Crystal  Symmetry  Theory  DOS within ~0.4 eV of E$_{F}$ [states/eV per atom]
tetragonal Sr$_{2}$Au$_{3}$Ga$_{4}$Bi  P-4m2  r²SCAN+D4  0.353